Computed values

Compound, Space group, Case, Theory, Remark, Result
AgCu2I4, P-42m, "neutral Cu vacancy, 28-atom cell", PBEsol, -, electronic DOS in a window of about ±0.4 eV centered on the Fermi energy 0.817 states/eV per atom
W₄Mo₃ intermetallic, R3m, "neutral W vacancy (VW) (next to 1 Mo and 7 W), supercell of 28 atoms", HSE06, -, electronic DOS in a window of about ±0.4 eV centered on the Fermi energy 0.410 states/eV per atom
Y2Ir2O7, Fd-3m, -, rev-vdW-DF2, -, electronic DOS in a window of about ±0.4 eV centered on the Fermi energy 0.431 states/eV per atom
A15 V₃Au, Pm-3n, "Na substituting for Au (Na_Au), 1 out of 8", HSE06, -, electronic DOS in a window of about ±0.4 eV centered on the Fermi energy 0.830 states/eV per atom
Hf₂Nb₂Se₃STe₄, P1, -, r2SCAN+D3(BJ), "doubtful: the average over energy may be far from the value at the Fermi level itself, and can even change the other way", electronic DOS in a window of about ±0.4 eV centered on the Fermi energy 0.476 states/eV per atom
Ca2YAu3, C2/m, "La substituting for Y, 1 in 4", HISS, -, electronic DOS in a window of about ±0.4 eV centered on the Fermi energy 0.513 states/eV per atom
α-SnO, P4/nmm, "Br substituting for O, 1 in 16", HISS, -, electronic DOS in a window of about ±0.4 eV centered on the Fermi energy 0.095 states/eV per atom
TiCrIr6, P4/mmm, "neutral Cr vacancy, 32-atom cell", PBEsol, -, electronic DOS in a window of about ±0.4 eV centered on the Fermi energy 0.782 states/eV per atom; net spin magnetic moment per cell 0.000 Bohr magnetons; maximum site-projected spin moment 0.000 Bohr magnetons
MgLaY intermetallic, I4mm, "Cd substituting for Mg (CdMg), 1 out of 9", r2SCAN-L, -, electronic DOS in a window of about ±0.4 eV centered on the Fermi energy 1.272 states/eV per atom
Zr₂Co₂Au intermetallic, P4/mbm, "neutral Zr vacancy (VZr), supercell of 30 atoms", PBEsol, -, electronic DOS in a window of about ±0.4 eV centered on the Fermi energy 0.926 states/eV per atom; spin polarization ratio near the Fermi energy -2.80 %; net spin magnetic moment per cell 1.63 Bohr magnetons; maximum site-projected spin moment 0.589 Bohr magnetons
hafnium palladium germanide HfPdGe, P6₃mc, -, BEEF-vdW, -, electronic DOS in a window of about ±0.4 eV centered on the Fermi energy 0.285 states/eV per atom
Mg₄AuCu intermetallic, I422, "Ag substituting for Cu (AgCu), 1 out of 4", HSE12, -, electronic DOS in a window of about ±0.4 eV centered on the Fermi energy 0.290 states/eV per atom
chromium titanium hafnium nitride CrTiHfN₃, Cm, "Mn substituting for Ti (MnTi) (site 1 of 2), 1 out of 6", HSE06, -, electronic DOS in a window of about ±0.4 eV centered on the Fermi energy 0.174 states/eV per atom; spin polarization ratio near the Fermi energy -48.86 %; net spin magnetic moment per cell 17.19 Bohr magnetons; maximum site-projected spin moment 3.886 Bohr magnetons
Rb₂VCl₅Br, I4mm, -, AM05, -, electronic DOS in a window of about ±0.4 eV centered on the Fermi energy 0.448 states/eV per atom; spin polarization ratio near the Fermi energy 99.23 %; maximum site-projected spin moment 1.073 Bohr magnetons
Ta3Ru, Fm-3m, "neutral Ta vacancy (next to 4 Ru and 4 Ta), 32-atom cell", PBEsol, -, electronic DOS in a window of about ±0.4 eV centered on the Fermi energy 0.767 states/eV per atom
BaAgZn₂ intermetallic, R-3m, -, PBEsol, -, electronic DOS in a window of about ±0.4 eV centered on the Fermi energy 0.663 states/eV per atom
Ta₄Cr₃ intermetallic, Cmmm, "vanadium substituting for Ta (15-fold site), 1 out of 16", r2SCAN+SOC, -, electronic DOS in a window of about ±0.4 eV centered on the Fermi energy 0.805 states/eV per atom
Sr7In3O2, P2/m, "Zn substituting for In (next to 2 In and 10 Sr), 1 in 6", vdW-DF, -, electronic DOS in a window of about ±0.4 eV centered on the Fermi energy 0.494 states/eV per atom
Sr2MgZn, R3m, "Sn substituting for Mg, 1 in 7", rVV10, -, electronic DOS in a window of about ±0.4 eV centered on the Fermi energy 0.920 states/eV per atom
hafnium zirconium nickel germanide HfZrNi₂Ge₂, Pmn2₁, -, SOGGA, -, electronic DOS in a window of about ±0.4 eV centered on the Fermi energy 0.449 states/eV per atom
Ni6In2C, P4/mmm, -, r2SCAN+rVV10, -, electronic DOS in a window of about ±0.4 eV centered on the Fermi energy 0.615 states/eV per atom
LiMn₃Pt₄Sn₄ intermetallic, P-43m, -, PBEsol, -, electronic DOS in a window of about ±0.4 eV centered on the Fermi energy 0.597 states/eV per atom; spin polarization ratio near the Fermi energy -21.83 %; Voigt–Reuss–Hill shear modulus 25.18 GPa; Hill Young's modulus EH 70.25 GPa; Γ-point frequency of the computational cell's topmost phonon branch 320.8 cm^-1; maximum site-projected spin moment 3.760 Bohr magnetons
niobium platinum germanide Nb₆PtGe, Pm-3, "neutral Pt vacancy (VPt), supercell of 32 atoms", r2SCAN, -, electronic DOS in a window of about ±0.4 eV centered on the Fermi energy 1.104 states/eV per atom
strontium scandium titanium oxide Sr₂ScTiO₆, C2/m, "neutral O vacancy (VO) (4-fold site), supercell of 30 atoms", PBEsol, -, electronic DOS in a window of about ±0.4 eV centered on the Fermi energy 0.418 states/eV per atom; net spin magnetic moment per cell 0.000 Bohr magnetons; maximum site-projected spin moment 0.000 Bohr magnetons
Sr2Ir3Rh, R-3m, "Na substituting for Sr, 1 in 8", LDA, -, electronic DOS in a window of about ±0.4 eV centered on the Fermi energy 1.049 states/eV per atom
NbW₇ intermetallic, R-3m, "neutral W-on-Nb antisite (WNb), supercell of 32 atoms", HSE06, -, electronic DOS in a window of about ±0.4 eV centered on the Fermi energy 0.300 states/eV per atom
Ba2RhPdGa, P4/nmm, "neutral Ga vacancy, 30-atom cell", LDA, -, electronic DOS in a window of about ±0.4 eV centered on the Fermi energy 0.486 states/eV per atom
vanadium molybdenum oxide V₃MoO₆, R3, "S substituting for O (S_O) (site 2 of 2), 1 out of 24", r2SCAN, doubtful, electronic DOS in a window of about ±0.4 eV centered on the Fermi energy 0.397 states/eV per atom; spin polarization ratio near the Fermi energy 74.44 %; net spin magnetic moment per cell 12 Bohr magnetons; maximum site-projected spin moment 1.648 Bohr magnetons
titanium tantalum tungsten carbide Ti₃TaWC₅, R3m, "neutral C vacancy (VC) (site 2 of 5), supercell of 40 atoms", r2SCAN, -, electronic DOS in a window of about ±0.4 eV centered on the Fermi energy 0.286 states/eV per atom
Ag₃SiTe₄, I-42m, "Ga substituting for Si (GaSi), 1 out of 5", vdW-DF2, -, electronic DOS in a window of about ±0.4 eV centered on the Fermi energy 0.514 states/eV per atom
palladium selenide Pd₃Se₄, C2/m, -, r2SCAN+D3(BJ), -, electronic DOS in a window of about ±0.4 eV centered on the Fermi energy 0.394 states/eV per atom
V₅Ga₃ intermetallic, Fmmm, -, HSE06, -, electronic DOS in a window of about ±0.4 eV centered on the Fermi energy 0.438 states/eV per atom